DFT results

| Compound | Case | Method | Remark | Smallest r(F–Hf) to a substrate atom [Å] | Maximum F–Hf bond distance to the substrate [Å] | Δz above the uppermost heavy atom of the adsorbate-free surface [Å] |
|---|---|---|---|---|---|---|
| hydroxylated (1̄11) facet of m-HfO₂ bearing 2.3 terminal and 2.3 bridging OH groups plus 2.3 adsorbed H₂O per nm² | F atom (bonded to 2 Hf of the surface) of reacted XeF2 (split into Xe (with no bond to the surface) and 2 × F (on Hf)), coverage 0.76 per nm² | r²SCAN+rVV10 | other products may be lower | 2.12 | 2.31 | -0.7 |